Calculated properties

r²SCAN gives Cs2GeICl3 [Pnma] a high-frequency dielectric constant ε_∞ (r2SCAN) of 3.37.
r²SCAN gives Al3YN4 [P63mc, hexagonal] a high-frequency dielectric constant ε_∞ (r2SCAN) of 4.90.
r²SCAN predicts that KTeOF3 [P21, monoclinic] has a high-frequency dielectric constant ε_∞ (r2SCAN) of 2.23.
r²SCAN gives Sn3ZrO8 [Pmn21, orthorhombic] a high-frequency dielectric constant ε_∞ (r2SCAN) of 4.24.
r²SCAN gives Cd2SiTe2Se2 [C2] a high-frequency dielectric constant ε_∞ (r2SCAN) of 7.51.
r²SCAN gives MoSi2N4 [R3m] a high-frequency dielectric constant ε_∞ (r2SCAN) of 6.97.
r²SCAN gives α-NbO2 [I41/a] a high-frequency dielectric constant ε_∞ (r2SCAN) of 9.84. In the lab, it shows an electronic permittivity of 7.2 (low-temperature phase (distorted rutile), in the basal plane, 298 K, IR reflectance oscillator fit).
r²SCAN predicts that CuNaKAsS4 [I-4, tetragonal] has a high-frequency dielectric constant ε_∞ (r2SCAN) of 5.72.